Task: estimate the HSE03 result for Al2Se3 in Imm2.
Answer: theoretical smallest direct gap 2.289 eV
In the lab, Al2Se3 (defect wurtzite, P63mc) shows a band gap of 3.1 eV (300 K).

Task: estimate the HSE12 result for a P_Si center in Sc2 Si1 Te1 in R-3m, no. 166 (1 out of 7).
Answer: density of states within about 0.4 eV of the Fermi level 0.132 states/eV per atom